Calculated properties

Al<sub>7</sub>BN<sub>8</sub> (space group Cm), molybdenum in an interstitial position, atomically ordered alloy by HSE06 (remark: a lower state may be missing; less sure for a partly filled d or f shell; an unsure finite-size correction; a charge may not be stable; the host's gap may be too narrow; this method missed its lab check) => transition level above valence band (+5/+4) 0.90 eV, transition level below conduction band (+5/+4) 4.15 eV